Formula & Symmetry & Functional & Mixing enthalpy with respect to P4/nmm NaZnAs and P4/nmm NaHgAs [meV/atom] \\
\hline
Na2ZnHgAs2 & P-4m2 & r2SCAN meta-GGA & 33.65 \\